First-principles data

r²SCAN with HSE06 band edges run on 3C-silicon carbide [F4̄3m], zinc-for-silicon substitution (Zn_Si) (remark: a further charge may be stable) finished: maximum stable charge state = 0.00 e, lowest stable charge state q = -2 e